Computed values

compound	symmetry	functional	bulk modulus [GPa]
HgP2	I4_122	PET-OMAD-S (machine-learned potential)	48
BiTlK2I4Br2	P1	MACE-MPA-0+D3(BJ) (machine-learned potential)	15